First-principles data

crystal	symmetry	case	theory	remark	formation energy E_f [eV]
ordered In0.8Ga0.2Sb	R3m	neutral native Ga interstitial, 30-atom simulation cell, with respect to the elemental phases	PET-OMAD-S (machine-learned potential)	-	0.86
NbWSe4	P-6m2	neutral Se-on-W antisite defect, 24-atom simulation cell, with respect to the elemental phases	DFT (LDA)	doubtful: it includes the strain energy of another functional's geometry	4.18
C (carbon)	R-3m	neutral single vacancy (site 1 of 2), 36-atom simulation cell, with respect to the elemental phases	LCBOP (force field)	doubtful: it includes the strain energy of another functional's geometry	7.91
Sc2AlN3	P21/m	neutral Sc-on-Al antisite defect, 24-atom simulation cell, with respect to the elemental phases	MACE-MPA-0 (machine-learned potential)	-	-1.82
anti-La2O3-type Mg3Sb2	-	neutral Sb vacancy, antimony-rich, 30 atoms/cell	DFT-PBE	-	2.37
ordered Sn0.25Si0.25Ge0.5	R3m	neutral Ge-on-Si antisite defect (site 2 of 2), 32-atom simulation cell, with respect to the elemental phases	LAK	doubtful: it includes the strain energy of another functional's geometry	-0.12
ordered Mg0.5Zn0.5O	P3m1	neutral Zn-on-Mg antisite defect, 36-atom simulation cell, with respect to the elemental phases	MACE-MPA-0 (machine-learned potential)	-	2.39
rock-salt lead telluride	-	neutral Pb vacancy, tellurium-rich, 32 atoms/cell	PET-OMat-S (machine-learned potential)	-	0.89
Sn2S3Se	P3m1	neutral Se vacancy, 24-atom cell, from the pure elements	DFT (LDA)	-	1.44
Ga3P2Sb	I-4m2	neutral Sb-on-P antisite, 30-atom cell, from the pure elements	PBE+D3	doubtful: it includes the strain energy of another functional's geometry	0.79
LuTiSi	P4/nmm	neutral Ti vacancy, 24-atom simulation cell, with respect to the elemental phases	DFT-PBE	-	2.58
ordered Ti0.5Zr0.5N	R-3m	neutral Ti-on-Zr antisite defect, 28-atom simulation cell, with respect to the elemental phases	MACE-MPA-0 (machine-learned potential)	-	-0.01
C14 TaCr2	-	neutral Ta vacancy, tantalum-rich, 36 atoms/cell	DFT-PBEsol	-	4.95
ordered W0.75Mo0.25S1.25Se0.75	Pm	neutral Mo-on-Se antisite defect (next to 1 Mo and 2 W), 24-atom simulation cell, with respect to the elemental phases	DFT-PBEsol	doubtful: it includes the strain energy of another functional's geometry	5.08
ordered Ge0.25Si0.75O2	Cmmm	neutral Li interstitial defect, 24-atom simulation cell, with respect to the elemental phases	DFT-PBE	doubtful: it includes the strain energy of another functional's geometry	2.71
ordered Hf0.5Zr0.5O2	Pmn21	neutral Zr vacancy, 24-atom simulation cell, with respect to the elemental phases	DFT-r2SCAN	-	17.82
TiVC2	R-3m	neutral vanadium vacancy, 28-atom simulation cell, with respect to the elemental phases	DFT-PBE	-	6.25
WSeS (tungsten sulfoselenide)	P-6m2	neutral Se-on-W antisite defect (next to 6 Se), 24-atom simulation cell, with respect to the elemental phases	DFT (LDA)	doubtful: it includes the strain energy of another functional's geometry	5.20
Na2LiGaAs2	Cmce	neutral Li-on-Na antisite (site 2 of 2), 24-atom cell, from the pure elements	PW91	doubtful: it includes the strain energy of another functional's geometry	0.06
C4Si	R-3m	neutral C-on-Si antisite, 70-atom cell, C-rich	r2SCAN+rVV10	-	1.80
W2B (ditungsten boride)	I4/mcm	neutral H interstitial defect, -2% biaxial (001) strain, 24-atom supercell, B-rich conditions	PET-OMat-S (machine-learned potential)	-	0.77
Ti3MoSi8	Imm2	neutral Ti vacancy (site 2 of 2), 36-atom simulation cell, with respect to the elemental phases	DFT-PBE	-	2.14
alpha-alumina	-	neutral O vacancy, oxygen-rich, 40 atoms/cell	MACE-MPA-0 (machine-learned potential)	-	7.99
SnC (tin carbide)	P63mc	neutral C vacancy (site 2 of 2), carbon-rich, 32 atoms/cell	vdW-DF-cx	doubtful: it includes the strain energy of another functional's geometry	0.13
ordered Ga0.5Al0.5P	Pm	neutral Al-on-P antisite defect (site 4 of 6), 24-atom simulation cell, with respect to the elemental phases	SevenNet-0+D3(BJ) (machine-learned potential)	-	2.72
ordered W0.5Mo0.5Ru3	Amm2	neutral Ru vacancy (site 1 of 4), referenced to the elemental phases, 32 atoms per supercell, biaxial ε∥ = -4.5% in (11-20)	PET-MAD-S 1.6 (machine-learned potential)	-	1.97
ordered In0.5Ga0.5P	P3m1	neutral In vacancy, 36-atom simulation cell, with respect to the elemental phases	DFT-r2SCAN	doubtful	4.17
InAlO3	R32	neutral Al vacancy, 40-atom cell, from the pure elements	SevenNet-l3i5 (machine-learned potential)	-	10.95
ordered GeS0.5Se0.5	Cm	neutral Ge vacancy (site 2 of 2), 36-atom simulation cell, with respect to the elemental phases	MACE-MPA-0 (machine-learned potential)	-	-0.20
ThCu2H2	P6/mmm	neutral H vacancy, 30-atom simulation cell, with respect to the elemental phases	DFT-PBEsol	-	0.54
MoN (molybdenum mononitride)	P63/mmc	neutral Mo vacancy (site 2 of 2), nitrogen-rich, 32 atoms/cell	PET-OMat-S (machine-learned potential)	-	-0.94
GaB3As3Sb	Pmm2	neutral B vacancy (site 2 of 3), 32-atom simulation cell, with respect to the elemental phases	PET-OMAD-S+D3(BJ) (machine-learned potential)	-	0.55